DFT results

* α-Ti (space group P6_3/mmc), (10-10) in-plane biaxial strain of -2.4%: HISS near-Fermi-level density of states (DOS, window half-width ≈ 0.2 eV) 0.523 states/eV per atom, average band velocity magnitude at EF 4.531 10⁵ m/s, elastic strain energy 14.94 meV atom⁻¹, average in-plane normal stress (+ tensile, − compressive) -6.293 GPa